rhombohedral AuSbO₂ (R3̄m) by MACE-MPA-0 (machine-learned potential) => lowest Γ-point phonon frequency excluding acoustic modes (imaginary reported as negative) -104.3 cm-1
trigonal SiGe (P3m1) by GGA-PBEsol => volume 21.2 A^3/atom
orthorhombic CdTiO₃ (Pnma) by HSE => lowest photon energy hν with α ≥ 10 μm⁻¹ 4.049 eV, optical reflectance for 589 nm light 17.49 %, refractive index at 589 nm 2.438, extinction coefficient κ (λ = 589 nm) 0.000, refractive index at 193 nm 1.816, extinction coefficient κ (λ = 193 nm) 1.167
hexagonal LiNbS₂ (P6̄m2) by vdW-DF-C09 => electron band mass 0.46 m_e
orthorhombic CuC₂N₃ (Pnma), -1% (001) biaxial strain by r²SCAN => volume 13.4 A^3/atom
Cs2N3Br (P4/mbm) by SevenNet-0 (machine-learned potential) (remark: without LO-TO splitting) => ω_max(Γ) 2088 cm-1
monoclinic Bi₂AlS₄I (C2/m), +2% biaxial strain in (001), no Poisson relaxation by GGA-PBEsol => calculated electronic band gap 1.49 eV
NaPb2GaO4 (I-42m), on the lattice of NaCd2GaO4 by HSE => calculated electronic band gap 1.57 eV
monoclinic Zr₂MoGe₂Si₄ (C2), at 6 GPa by r²SCAN => near-Fermi-level density of states (DOS, window half-width ≈ 0.2 eV) 0.234 states/eV per atom
tetradymite-type Bi₂Te₂Se (R3̄m) by optB86b-vdW => volume 32.6 A^3/atom
PbGe3C2 (P3m1) by r²SCAN => ΔH_f 0.78 eV per atom
trigonal Zr₃Pt₂S₇Se₃ (P3m1) by rev-vdW-DF2 => ΔH_f -1.13 eV per atom
rhombohedral Cd₄Be₃S₆Se (R3m) by r²SCAN => hole conductivity effective mass (directional harmonic mean) 0.538 m_e
trigonal Rb₂NaCoH₆ (P3̄m1) by rMS-RPBEl => lowest photon energy hν with α ≥ 10 μm⁻¹ 4.502 eV, optical reflectance for 589 nm light 7.095 %, refractive index at 589 nm 1.726, extinction coefficient κ (λ = 589 nm) 0.000, refractive index at 193 nm 1.250, extinction coefficient κ (λ = 193 nm) 0.549
monoclinic CdI₃ (C2) by DFT-LDA (remark: doubtful: it relaxed to a cell whose proportions differ from the given one's by over 8%) => volume 36.8 A^3/atom
orthorhombic TaNbMo₂ (Pmmm), -1% (010) biaxial strain by r²SCAN => lowest Γ-point phonon frequency excluding acoustic modes (imaginary reported as negative) 161.0 cm-1
rhombohedral Be₂Zn₅S₇ (R3m), +3% biaxial strain in (0001), no Poisson relaxation by HSE => mean nearest-neighbour distance 2.284 angstrom, shortest center-to-vertex distance in the S coordination polyhedron 2.104 angstrom, d_max from S to its first coordination shell 2.368 angstrom
cubic NbMoRuCo (F4̄3m), +1.2% uniaxial strain parallel to [111] by GGA-PBEsol => volume 14.1 A^3/atom
monoclinic Pb₃O₄ (P2₁/c), with the lattice vectors of Sn₃O₄ by HSE => calculated electronic band gap 2.76 eV [lab value: unstrained Pb3O4 (red lead, P42/mbc): band gap = 2.14 eV]
monoclinic WTa₂Al₈ (C2/m), -3% uniaxial strain parallel to [001] by HSE => near-Fermi-level density of states (DOS, window half-width ≈ 0.4 eV) 0.264 states/eV per atom
dhcp Al (P6₃/mmc), +1.5% (0001) biaxial strain by r²SCAN => lowest Γ-point phonon frequency excluding acoustic modes (imaginary reported as negative) 98.20 cm-1
weberite-type Ag₂Te₂O₇, +1.5% biaxial strain in (001), no Poisson relaxation by r²SCAN => mean nearest-neighbour distance 2.006 angstrom, shortest center-to-vertex distance in the Ag coordination polyhedron 2.295 angstrom, d_max from Ag to its first coordination shell 2.809 angstrom
trigonal ZrNb₃C₂P₂ (P3m1) by MACE-MPA-0 (machine-learned potential) => lowest Γ-point phonon frequency excluding acoustic modes (imaginary reported as negative) 101.8 cm-1
tetragonal TaRuN (P4/nmm) by r2SCAN+rVV10 => near-Fermi-level density of states (DOS, window half-width ≈ 0.2 eV) 0.578 states/eV per atom
orthorhombic Cr₂TaNbC₄ (Imma), Imma ordering, 46% unlike pairs by r²SCAN => net spin moment 0.56 μ_B/atom
Ti2WPt3 (P3m1) by EAM (force field) => volume 16.2 A^3/atom
corundum-type V₂O₃ (R3̄c) by PBEsol+DMFT => maximum PM-phase persistent d-shell moment 1.640 Bohr magnetons, largest equal-time local magnetic moment of any d shell 2.066 Bohr magnetons, quasiparticle mass enhancement factor m*/m_b 4.984
rhombohedral Ti₂BiAs (R3̄m) by r²SCAN => near-Fermi-level density of states (DOS, window half-width ≈ 0.2 eV) 0.643 states/eV per atom, average Fermi velocity 2.683 10⁵ m/s, Voigt–Reuss–Hill shear modulus 51.06 GPa, E_Hill 130.7 GPa, elastic stiffness c11 157.0 GPa, elastic stiffness c12 64.02 GPa
monoclinic Na₂Nb₂SeS₅ (Cm) by r²SCAN => near-Fermi-level density of states (DOS, window half-width ≈ 0.2 eV) 0.116 states/eV per atom
orthorhombic Nb₃SeS (Cmcm) by WC (remark: doubtful) => near-Fermi-level density of states (DOS, window half-width ≈ 0.2 eV) 0.492 states/eV per atom
tetragonal Zr₄MoGe₃ (I4/mcm) by PET-MAD-S 1.6 (machine-learned potential) => ΔH_f -0.76 eV per atom
monoclinic C₄Cl₆ (C2/m), at 6 GPa by HSE06+D3 => d_max from Cl to its first coordination shell 1.750 angstrom, volumetric change -36.94 %